Within r2SCAN meta-GGA, Fe3Co2Pt6Ni (space group #38) is found to have a net spin moment of 1.39 μB per atom.
Ag3ClI2 (space group #44) was studied in r2SCAN meta-GGA, where its effective mass of electrons equals 0.23 mₑ.
Within rMGGAC, HfRu2Cu (space group #123) (at 4 GPa) (remark: doubtful: the run may have ended in a false, metastable or unconverged electronic or spin state) is found to have a N(E) within ~0.2 eV of E_F of 0.987 states/eV per atom and a Fermi velocity averaged over the Fermi surface of 3.783 10⁵ m/s.
Si4AsN3O2 (space group #1) (P1 atomic arrangement with 42% mixed pairs) was studied in HSE06 hybrid DFT, where its average volume per atom equals 13.2 Å^3/atom.